Calculated properties

Q: What does DFT-PBE give for the (010) surface of γ-TeO2 (P212121) (5.1 Å film)?
A: The ionization potential (IP) is 5.86 eV.

Q: What does r2SCAN+rVV10 give for ordered MoS0.25Se1.75 (Cm, monoclinic)?
A: The electron effective mass m* is 0.63 m_0.

Q: What does HSE06@PBE give for the (10-10) surface of wurtzite GaAs (P63mc) (3.5 Å film)?
A: The calculated minimum direct band gap is 2.544 eV.
Experiment gives bulk GaAs (F-43m) a band gap of 1.42 eV (300 K, bulk).

Q: What does PET-MAD-S 1.6 (machine-learned potential) give for Li9Bi2Sb (Immm, orthorhombic)?
A: The formation energy per atom is -0.67 eV per atom.

Task: estimate the DFT-PBEsol result for ordered Ba0.5Sr0.5Zr0.5Ti0.5O3 (F-43m, cubic).
Answer: atomic volume 13.2 Å3/atom

Task: estimate the DFT-PBE result for MoW2S6 (Cm, monoclinic).
Answer: hole effective mass mh* harmonically averaged over directions 0.813 m_0

Q: What does RPBE give for a (0001) film of Ir2Ni (thickness ≈ 13 Å, indexed as {111} in the underlying cubic cell, Pd substituted for the outermost Ir)?
A: The DOS within ~0.2 eV of EF is 1.450 states/eV per atom, the spin polarisation near the Fermi level is -30.15 % and the highest spin moment of any atom is 0.506 μ_B.

Task: estimate the DFT-PBEsol result for the TiVSi4(010) surface (Amm2, orthorhombic) (3.5 Å slab).
Answer: DOS within ~0.2 eV of EF 1.216 states/eV per atom